Computed values

- NbHf$_{5}$N$_{6}$ (space group C2/m), -0.75% equibiaxial strain in (001): PET-OMat-S (machine-learned potential) V/N 11 Å^3/atom
- Ni$_{6}$FeMn (space group P4/mmm), +1.6% equibiaxial strain in (001): LDA average DOS within approximately ±0.4 eV of the Fermi level 1.051 states/eV per atom, spin polarisation in the vicinity of the Fermi level -10.32 %, maximum site-projected spin moment 2.852 μ_B, elastic strain energy 4.426 meV atom⁻¹, average in-plane stress (σ$_{xx}$ + σ$_{yy}$)/2 (tensile > 0) 4.205 GPa
- SnS (space group P4/nmm): rev-vdW-DF2 (remark: without LO-TO splitting) maximum zone-center phonon frequency (no LO-TO splitting) 196 cm^-1
- ZrTiSi2 (space group Pmn21), +1% biaxial strain in the (001) plane: PBE a 3.764 Å, b 6.840 Å, c-axis length 5.157 Å, density 4.884 g/cm³, ⟨d$_{NN}$⟩ 2.557 Å, smallest first-neighbour distance of silicon 2.457 Å